{"formula": "ScGa2Al3N6", "sg": "C2/m", "xc": "GGA-PBEsol", "hole effective mass (harmonic mean over directions) [m_0]": 0.614, "polycrystalline shear modulus in the Voigt-Reuss-Hill approximation [GPa]": 166.8, "Young's modulus E in the Hill approximation [GPa]": 406.0, "Poisson's ratio from the Hill-averaged bulk and shear moduli": 0.217, "polycrystalline longitudinal sound velocity [km/s]": 9.363}
{"formula": "Ga2Al2SbAs3", "sg": "Amm2", "xc": "GGA-PBEsol", "hole effective mass (harmonic mean over directions) [m_0]": 0.114, "polycrystalline shear modulus in the Voigt-Reuss-Hill approximation [GPa]": 37.34, "Young's modulus E in the Hill approximation [GPa]": 93.96}
{"formula": "Na3AlF6", "sg": "Fm-3m", "xc": "GGA-PBEsol", "remark": "doubtful", "hole effective mass (harmonic mean over directions) [m_0]": 3.411}
{"formula": "Ge3Si3N8", "sg": "R3", "xc": "vdW-DF-cx", "remark": "doubtful", "hole effective mass (harmonic mean over directions) [m_0]": 1.488}
{"formula": "Li2TaSbO6", "sg": "P4/m", "xc": "BLYP+U", "remark": "doubtful", "hole effective mass (harmonic mean over directions) [m_0]": 1.667}
{"formula": "Ca2MgZn3O6", "sg": "R3", "xc": "PBE+D3(BJ)", "hole effective mass (harmonic mean over directions) [m_0]": 2.739}
{"formula": "LuGa2AlO6", "sg": "Cm", "xc": "SCAN", "hole effective mass (harmonic mean over directions) [m_0]": 0.965}
{"formula": "Rb2Mg8YLuSb8", "sg": "C2/m", "xc": "GGA-PBEsol", "remark": "doubtful: the gap is so narrow that the bands may be inverted", "hole effective mass (harmonic mean over directions) [m_0]": 0.187}